DFT results

* Ga4Sb3As [#38]: WC (remark: doubtful: it includes the strain energy of another functional's geometry) E_mix (ref. GaAs and GaSb, both P42/mnm) 16.90 meV/atom
* Zr5Ge3N [#193], B_N center, 1 of 4 replaced: DFT-PBEsol substitution energy 2.85 eV
* NbNiSi [#129]: DFT-r2SCAN atomic volume 13.5 Å³ per atom
* La5Sn3Cl [P63/mcm], C substituting for Cl, 1 in 4: DFT-r2SCAN a 9.588 Å, lattice parameter c 7.063 Å, average nearest-neighbor distance at the 8-coordinate dopant site 2.926 Å, per-atom volume change ΔV/V0 -0.049 %